Formula; Symmetry; Theory; Average volume per atom [A^3/atom]
Ag4 Al4 Ca1; I4/m; r²SCAN; 20.6
Ba2Pt6SnAs; C2/m; r²SCAN; 23.0
As3 C3 Nb4 Zr2; C2/c; r²SCAN; 15.0
Co2 Ga3 Ni1; P4/mmm; r²SCAN; 11.8
Sr3TiGe2O9; P-3m1; r²SCAN; 11.3
PdAg4Au2; Cmmm; r²SCAN; 18.1
Hf2Au3; I4/mmm; r²SCAN; 18.8
Cs2 Ge2 O6 Zn1; C2221; r²SCAN; 17.5